Crystal; Space group; System; Method; Remark; Result
KLaHf2O6; I-42m, no. 121; -; DFT-r2SCAN; doubtful; "average nearest-neighbor distance ⟨dNN⟩ 2.180 Å; lattice parameter c 8.308 Å; average Hf-site bond length (6 nearest neighbors) 2.074 Å"
HfVSi4; Amm2, no. 38; constrained to the HfTiSi4 lattice; DFT-PBE; -; "average nearest-neighbor distance ⟨dNN⟩ 2.543 Å; average V-site bond length (10 nearest neighbors) 2.654 Å"